alpha-Ti in P63/mmc, Al migration by the vacancy mechanism, path: the lowest for long-range travel within one plane, on Ti's site, paired with a vacancy of Ti by PBEsol (remark: a rival form or path lies close; this method missed its lab check) → migration volume (positive if pressure raises the barrier) 1.1 Å3, biaxial strain sensitivity of the activation energy for migration, (001) plane, tension positive -44 meV/%, min. dE_m/dε over orientations (uniaxial stress ∥ [100], tensile ε > 0) -63 meV/%, maximum strain derivative of the migration barrier over orientations, uniaxial stress along [100] (tensile strain positive) 88 meV/%